DFT results

Within r²SCAN on HSE06 geometries, Zr on Si's site next to a vacancy of O in alpha-quartz SiO2 (space group P3221) (charge +1, spin 1/2, about C1 symmetry, nucleus: O with 2 Si at 1.61 Å, 3.77 Å from the atom with the most spin) (remark: this charge is never the stable one; in a test radical the isotropic part was over 25% off the all-electron value) is found to have an a_iso(¹⁷O) of -2.41 MHz and an anisotropic part b of the ¹⁷O hyperfine interaction (A∥ = a_iso + 2b) of -0.56 MHz.